First-principles data

Within DFT (PBEsol), Sn$_{3}$P$_{4}$ (No. 215) (+0.8% biaxial strain parallel to (111)) is found to have a mean electron mass of 0.30 m_e.